Crystal  System  Functional  Remark  Result
β-Si3N4(0001) with NH2 and NH coverages of 6.0 and 6.0 nm⁻²  band of the Si-N stretch of NH2 bonded to Si (mixed with the motion of the slab's own bonds; 7 modes per cell) at the reacting site before the step N-H* + MoF6 → N-MoF5* + HF, simulation cell of 1.5 nm²  r2SCAN+rVV10  such values missed their lab check in r2SCAN+rVV10; other bonds also changed, which the equation doesn't show  ω_harm (lowest mode of the band) 824 cm⁻¹; highest harmonic normal-mode frequency within the band 851 cm⁻¹; harmonic wavenumber for polarization perpendicular to the surface 851 cm⁻¹; harmonic vibrational frequency (E ∥ surface) 831 cm⁻¹
hydroxylated monoclinic HfO2(-111) with terminal and bridging OH densities of 2.3 and 2.3 nm⁻² respectively  band of the C-C stretch of CH bonded to two C and Hf (mixed with the bend of CH bonded to two C and Hf; the higher in wavenumber of 2 such; 4 modes per cell) at the reacting site after the step O-H* + HfCp2Cl2 → O-Hf(C5H5)2Cl* + HCl, simulation cell of 1.3 nm²  r2SCAN+rVV10  such values missed their lab check in r2SCAN+rVV10; the product may have lower forms  ω_harm (lowest mode of the band) 1390 cm⁻¹; highest harmonic normal-mode frequency within the band 1397 cm⁻¹